First-principles data

clean hexagonal La2O3(0001) slab, ordered monolayer of the sulfonic acid C4H10O3S (R-SO3H → RSO3* + H*, R = butyl, H* on a surface anion), Γ = 2.99 molecules nm⁻², 2/cell / rev-vdW-DF2 (remark: this kind of calculation missed its lab check; such changes were mostly too negative; includes a rearrangement of the surface) / change in work function on coating (the step in the vacuum level, with no band bending): -1.36 eV
surface reaction SiH3CH3* → SiH2CH3* + H* over MnP-structured RhSi(011), Si-terminated, axes b < a < c, with a preadsorbed Rh density of 20.2 per nm², surface cell area 1.58 nm² / RPBE//rev-vdW-DF2 (remark: it may split as it lands; the saddle has no imaginary mode on a rigid slab; the saddle is mainly another motion than the bond's breaking; further bonds break past the saddle) / activation barrier from the adsorbed reactant: 0.07 eV
a layer of atomic F on the Si-terminated tetragonal MoSi2(112) surface, 9.7 F atoms/nm² / BEEF-vdW on rescaled rev-vdW-DF2 geometries (remark: the same calculation in rev-vdW-DF2 missed its lab check on pure metals) / mean adsorption energy per F atom (F taken from gaseous HF minus ½ H2, negative if exothermic): -1.16 eV
luzonite Ga0.75Al0.25As [P-43m, cubic], titanium dopant on an aluminum site, atomically ordered alloy, growth limit most favourable to defect formation, titanium and aluminum chemical potentials of -2.13 and -1.25 eV, respectively, measured from the elements / r2SCAN with HSE06 band edges (remark: the defect may not keep this charge in a larger cell; not checked against measurements) / formation energy with Fermi level at valence band top (charge -2): 5.56 eV
reaction [Zr(OH)4(H2O)2] + C4H7NO4 ⇌ [Zr(C4H5NO4)(OH)2(H2O)2] + 2 H2O in aqueous solution, ligand, in any protonation state: L-aspartate / PBE0-D3(BJ)/SMD//B3LYP-D4 with 12 explicit outer waters (remark: not checked against measurements, and ωB97M-V/SMD's mean absolute error on binding constants is 2.5 log units) / log10 of the equilibrium constant at 25 °C: 7.1
the second transition state in the aqueous cleavage of the Si-N bond of Si(NH2)3-N(CH3)SiH3 (a cluster model of SiCN) by water, 3 further explicit waters, in pure water, associative path; at this point: H transfer / ωB97M-V/SMD//B3LYP-D4 / Si-N Wiberg bond order (bond to the leaving group): 0.69 / intrinsic atomic orbital charge on the leaving N: -1.02 e
H_i defect in amorphous In-Sn-Zn oxide, cation ratio In:Sn:Zn = 1:1:1, q = -1, hydroxyl site: O coordinated by In (2.05 Å), In (2.09 Å), next O 1.6 Å away from H / r2SCAN meta-GGA (remark: a learned potential made the glass; this method's wavenumbers just missed their lab check) / harmonic O-H stretch wavenumber: 2910 cm-1 / O-H bond length: 1.003 Å / Bader charge of H: 0.63 e
In-Ga-Zn oxide (amorphous, 5:1:3 metal atomic ratio), O atom (of a hydroxyl; neighbours Ga at 1.91 Å (which has 5 O), Zn at 2.00 Å (4 O), Zn at 2.10 Å (5 O); H at 1.102 Å; 1.1 Å from the defect) at interstitial H (charge -1; as a hydroxyl; nearest metals Ga at 2.3 Å, Zn at 2.4 Å, In at 2.7 Å, Zn at 2.8 Å and In at 2.9 Å) / HSE06 ΔSCF on r2SCAN geometries (remark: a learned potential made the glass; it may ionize in a larger cell; metals trap two of the electrons, and in HSE06 such forms are almost never as stable as charge +1; includes a lasting rearrangement of the glass; without the cell's charged background, about 0.2 eV higher per unit of positive charge) / core-level O 1s binding-energy shift (relative to its element's mean in the defect-free film): 0.69 eV
TaSi2 [P6222, hexagonal], interstitial boron, lowest-energy site, B coordinated by 4 Si and 4 Ta, referenced to α-rhombohedral B / r2SCAN meta-GGA (remark: not checked against measurements) / solution energy (without zero-point energy): 1.59 eV
MoF6 on a-HfO2 with 6.7 F per nm², adsorbed as the whole molecule, 0.84 per square nanometre / r2SCAN+rVV10 (remark: one small patch, and a learned potential made the glass; the surface is metastable, as it has a lower form; a bond of the surface opens) / deformation energy of the surface: 5.10 eV / deformation energy of the adsorbate: 4.10 eV / interaction energy of the deformed adsorbate and surface: -10.92 eV / nonlocal dispersion term of the adsorption energy: -0.45 eV
reaction Cu(dmap)2(g) + [AlI3]2(g) + 3 H2(g) → CuAl2(s) + Hdmap(g) + CH3N(CH3)CH2C(CH3)O(g) + 6 HI(g), Hdmap: 1-dimethylamino-2-propanol, dmap: 1-dimethylamino-2-propoxide / ωB97M-V with measured sublimation enthalpies and rev-vdW-DF2's formation energy of the solid (remark: this method missed its lab check) / reaction enthalpy at 298 K: 5.72 eV
In-Ga-Zn oxide (amorphous, 2:3:1 metal atomic ratio), O atom (bonded to 1 In and 2 Ga at 1.84 to 2.13 Å), non-defective cell, melt-quench realization 6 / HSE06 on r2SCAN geometries (remark: such values missed their lab check; a learned potential made the glass) / quadrupole coupling C_Q of ¹⁷O: 6.44 MHz